DFT results

[PBEsol ΔSCF on HSE06+D3(BJ) geometries] a-Al₂O₃/1L-MoS₂ heterostructure, Mo atom (bonded to 5 S at 2.36 to 2.38 Å; 2.4 Å from the defect's centre; 3.0 Å into the monolayer MoS2 from the other interface) at an S vacancy (charge 0; 1.6 Å into the monolayer MoS2 from the interface) in a stack (remark: atoms' shifts narrowly missed their lab check; one small model of the interface): core-level Mo 3d binding-energy shift (relative to the same atom without the defect) = -0.12 eV, initial-state part of the Mo 3d shift (relative to the same atom without the defect) = -0.02 eV, final-state (screening) part of the Mo 3d shift (relative to the same atom without the defect) = -0.10 eV
[LAK ΔSCF on r2SCAN geometries] metal-insulator-metal stack (amorphous Al₂O₃, Mo(110) electrodes, O excess of 6.2 atoms/nm²), Mo atom (bonded to 1 O at 2.07 Å and 8 Mo at 2.58 to 3.23 Å; 2.5 Å from the defect's centre; in the electrode's outer plane) at an O vacancy (1.2 Å outside the electrode's outer plane) in a stack (remark: atoms' shifts narrowly missed their lab check; one small model of the interface; the stack has a lower, rebuilt form): core-level Mo 3d binding-energy shift (relative to the same atom without the defect) = -0.28 eV